compound	symmetry	system	method	result	lab value
Cu2MgO3	Pmmn	-	r2SCAN+U	largest local moment 0.63 μ_B; magnetization 0.00 T; lowest energy among non-FM spin configurations, referenced to FM -85 meV per magnetic atom	ordered moment = 0.32 μB (for Cu, very low temperature)
Co2VO5	C2/c	-	r2SCAN+U	enthalpy of formation -1.68 eV/atom	-
Cu2BeSiTe4	I-42m	-	r2SCAN+rVV10	magnetic moment per atom 0.00 Bohr magnetons per atom	-
Al2Te3	C2/m	no spin	r2SCAN+rVV10	mean atomic volume 32.9 Å3/atom	-
FeCoAl2	P4/mmm	(102) slab	r²SCAN	surface energy per unit area 2.17 J/m^2	-
CuNb2Br2F12	P-1	(01-1) slab	r2SCAN+rVV10	surface energy per unit area 0.16 J/m^2	-
Ni2In-type MnNiGe	-	-	r²SCAN	energy above the convex hull of competing phases 39 meV/atom; DOS at the Fermi level 0.31 per eV per atom	-
Rb2PaTiTe6	Fm-3m	-	r2SCAN+rVV10	magnetic moment per atom 0.00 Bohr magnetons per atom	-